First-principles data

## tetragonal ScHf₂Al₉ (space group #123), Pb substitutional on Al (site 4 of 4), 1 in 36
mBEEF results
mean density of states in a window of roughly ±0.4 eV centred on EF: 0.374 states/eV per atom

## monoclinic RhNbSe₂Te₂ (space group #6)
rev-vdW-DF2 results
lattice parameter a: 6.165 angstrom
b-axis length: 3.654 angstrom
cell length c: 6.338 angstrom

## monoclinic In₂Ga₃P₂Sb₃ (space group #8), neutral Ga antisite on the In site (next to 2 P and 2 Sb), 30-atom cell, from the pure elements
SevenNet-0+D3(BJ) (machine-learned potential) results
defect formation enthalpy ΔHf: -0.20 eV

## tetragonal Sr₂Cu₂ZnO₂Se₂(100) slab (space group #139), 6.0 Å film
DFT-LDA results
remark: doubtful: it includes the strain energy of another functional's geometry
γ_surf: 1.17 J m-2

## orthorhombic Sr₄Mg₃ (space group #65)
HISS results
mean density of states in a window of roughly ±0.4 eV centred on EF: 0.869 states/eV per atom

## tetragonal La₄Ag₃Cu(110) slab (space group #123), 7.8 Å film
HSE03 results
mean density of states in a window of roughly ±0.2 eV centred on EF: 0.939 states/eV per atom

## orthorhombic NaSr₂Pb₂B₃N₆ (space group #69)
GGA-PBEsol results
remark: doubtful
harmonic mean of the directional hole effective masses: 0.542 m₀

## NpNi2Ge2 (space group I4/mmm), (100) surface, 8.0 Å film
MACE-MPA-0 (machine-learned potential) results
remark: not the ground state
γ_surf: 1.43 J m-2